Calculated properties

According to r2SCAN+rVV10 with HSE06 band edges, NbPd₃(001)/Na₂S₅(011) (remark: this method failed a lab check: a barrier's change between two metals on one substrate) has a Schottky barrier Φn of 1.83 eV and a Schottky barrier Φp of 0.95 eV.